Calculated properties

LaMgNiN2 [Pmmn] was studied in r2SCAN (remark: the magnetic order is undecided), where its magnetic moment equals 0.20 μB/atom.

NaGaCr2O4 [P-3m1] was studied in PET-OMat, harmonic, on a structure that the potential relaxed and DFT didn't, where its lowest Γ-point optical phonon frequency from a machine-learned potential (negative if imaginary) equals 24 cm⁻¹, its MLIP highest zone-center phonon frequency without the non-analytical correction equals 600 cm⁻¹, its lowest phonon frequency at cell-doubling wavevectors from a machine-learning potential (negative if imaginary) equals -35 cm⁻¹, its frequency of the most unstable phonon mode with a machine-learned interatomic potential (negative, or 0 if all modes are stable) equals -36 cm⁻¹ and its maximum phonon frequency (machine-learning potential) equals 605 cm⁻¹.